crystal; case; method; remark; result
Sn(NMe2)4 adsorbed on α-cristobalite SiO2(101) with 2.4 OSiMe3 and 2.4 OH per nm²; adsorbed without dissociation, 0.61/nm²; RPBE-D3//r2SCAN+rVV10; "not checked against measurements; one of several forms of this termination; at best metastable, as a reacted form is lower in r2SCAN+rVV10"; adsorption energy, defined as E(adsorbate/surface) − E(surface) − E(free adsorbate) -0.69 eV
InGaZnO4 (amorphous, quench rate = 270 K/ps); Zn atom (bonded to 4 O at 1.93 to 2.04 Å), sample 5, generated by quenching, no defect introduced; LAK on r2SCAN geometries; "such values missed their lab check; a learned potential made the glass"; ⁶⁷Zn NQCC (C_Q) 16.3 MHz
perovskite CaTiO3; (111) film clamped to the lattice of SrRuO3, space group Pc, pseudocubic axes a ≤ b ≤ c, single domain at 0 K and fixed strain; r2SCAN+rVV10 with PBEsol's Born charges and ε∞; "this method missed its lab check; the field probably drives it into or near another form; the cell is polar, so this may be a frozen ferroelectric's response; r2SCAN+rVV10 missed a lab check of how strain shifts anatase's soft mode; r2SCAN+rVV10 overestimates undoped CaTiO3's permittivity"; "induced out-of-plane polarisation at a field of 1 MV/cm, in the softer sense 27.71 μC/cm2; electrostatic energy density stored at 1 MV/cm in the dielectrically softer direction along the film normal 16.75 J/cm³"
CHOH* dissociation to COH* + H* at the (321) surface of molybdenum; -; harmonic transition-state theory on r2SCAN+rVV10//rev-vdW-DF2; the same calculation in rev-vdW-DF2 missed its lab check on barriers; "decadic logarithm of the forward rate coefficient in s⁻¹ at 200 °C 11.8; decadic logarithm of the forward rate coefficient in s⁻¹ at 300 °C 12.1; decadic logarithm of the forward rate coefficient in s⁻¹ at 400 °C 12.3; log10 of the site-normalized backward rate constant in s⁻¹ at unit coverages, 300 °C 3.1"